Computed values

formula; case; theory; remark; ΔBE(Si 2p) vs. the interior average of defect-free 4H-SiC [eV]
SiO₂/4H-SiC structure with polar interfaces; "Si atom (bonded to 3 O at 1.61 to 1.66 Å and 1 Si at 2.41 Å; 1.3 Å from the defect's centre; 3.6 Å into the amorphous SiO2 from the interface at the Si face (0001) of 4H-SiC) at an O vacancy (charge +2; 2.7 Å into the amorphous SiO2 from the interface at the Si face (0001) of 4H-SiC) in a stack"; r2SCAN ΔSCF on HSE06 geometries; "atoms' shifts narrowly missed their lab check; one small model of the interface; the frozen core made Si's shifts 12% too large in test molecules; includes this model's interface dipole; not converged with the cell's size"; 1.91